First-principles data

Crystal & Functional & Valence band discontinuity ΔE$_{v}$ (positive if higher in the film) [eV] & Conduction band discontinuity ΔE$_{c}$ (positive if higher in the film) [eV] \\
\hline
4H SiC(10$\bar{1}$0)/Fm$\bar{3}$m BaS(100) interface & r2SCAN+rVV10 with HSE06 band edges & 1.24 & 1.31 \\